Computed values

| Crystal | Space group | System | Functional | Remark | Result |
|---|---|---|---|---|---|
| alpha-quartz SiO2 | P3221 | Zr on Si's site, net spin 0 μB at charge 0 and 1 μB at charge -1 | HISS | the same atoms are lower as another defect; from an extrapolated curve; such values missed their lab check | structural relaxation energy of the q = -1 state from the atomic positions of the q = 0 state 1.75 eV; Huang–Rhys factor for lattice relaxation after the charge-state change 0 → -1, evaluated in charge state -1 55 |
| monoclinic HfO<sub>2</sub> | - | substitutional beryllium on the hafnium site (BeHf), N↑ − N↓ equivalent to 0 μB at q = 0 and 1 μB at q = -1, higher-lying local minimum at q = -1 | DD-r2SCAN | it has rearranged away from the named sites; the same atoms are lower as another defect; one charge is never the lowest (negative U); such values missed their lab check | structural relaxation energy of the q = -1 state from the atomic positions of the q = 0 state 4.31 eV |
| β-Si3N4 | P63/m | Hg on Si's site, net spin 1 μB at charge -3 and 0 μB at charge -4 | r2SCAN | it has rearranged away from the named sites; one charge is never the lowest (negative U); an unsure charge correction; such values missed their lab check | structural relaxation energy of the q = -3 state from the atomic positions of the q = -4 state 0.91 eV; Huang–Rhys factor for lattice relaxation after the charge-state change -4 → -3, evaluated in charge state -3 37; 1D effective phonon energy ħΩ, charge -3, -3/-4 CCD 20 meV; structural relaxation energy of the q = -4 state from the atomic positions of the q = -3 state 0.94 eV; Huang–Rhys factor for lattice relaxation after the charge-state change -3 → -4, evaluated in charge state -4 38; 1D effective phonon energy ħΩ, charge -4, -3/-4 CCD 20 meV |
| diamond cubic Si | Fd-3m | interstitial N, net spin 1 μB at charge 0 and 0 μB at charge -1, in a metastable form at charge -1 | DD-r2SCAN | such values missed their lab check | structural relaxation energy of the q = 0 state from the atomic positions of the q = -1 state 0.22 eV; Huang–Rhys factor for lattice relaxation after the charge-state change -1 → 0, evaluated in charge state 0 11; 1D effective phonon energy ħΩ, charge 0, 0/-1 CCD 19 meV; structural relaxation energy of the q = -1 state from the atomic positions of the q = 0 state 0.13 eV; Huang–Rhys factor for lattice relaxation after the charge-state change 0 → -1, evaluated in charge state -1 8.4; 1D effective phonon energy ħΩ, charge -1, 0/-1 CCD 16 meV |
| 4H-CSi | P6<sub>3</sub>mc | substitutional selenium on the carbon site (SeC), hexagonal C site, spin moment 0 μB in charge state +2 and 1 μB in charge state +1 | r2SCAN | from an extrapolated curve; such values missed their lab check | structural relaxation energy of the q = +1 state from the atomic positions of the q = +2 state 0.42 eV; Huang–Rhys factor for lattice relaxation after the charge-state change +2 → +1, evaluated in charge state +1 9.2 |
| monoclinic GaInO<sub>4</sub>Zn | P2/m | substitutional tin on the gallium site next to a hydrogen interstitial (Sn<sub>Ga</sub>–H<sub>i</sub>), cation-ordered structure, total magnetic moment 1 μB for q = +1 and 0 μB for q = 0, metastable configuration at q = 0 | HISS | one charge is never the lowest (negative U); the pair isn't bound at some charges; such values missed their lab check | structural relaxation energy of the q = +1 state from the atomic positions of the q = 0 state 1.55 eV |